| Compound | Functional | Ea from the adsorbed reactant [eV] |
|---|---|---|
| F-transfer step from adsorbed Al(CH₃)F to the Rh(100) surface, Al(CH₃)F* → Al(CH₃)* + F* | RPBE//rev-vdW-DF2 | 0.79 |